First-principles data

SevenNet-0 (machine-learned potential) gives NbY3N4 [#65] an enthalpy of formation of -1.52 eV per atom.
r2SCAN predicts that Ba2N2Br [#15] (uniaxially strained by -1.6% along [100]) has a longest Br bond length in the first coordination shell of 3.430 Å and a mean lateral strain ε_lat of 0.568 %.
PBEsol+DMFT predicts that CoPS [Pmn21] (-2% uniaxial strain along [100]) has a largest paramagnetic-state d-shell local moment at long times of 0.000 μB and a largest equal-time local magnetic moment of any d shell of 1.302 μB.
LDA predicts that SrInO3 [Pm-3m] has an atomic volume of 13.6 Å³ per atom.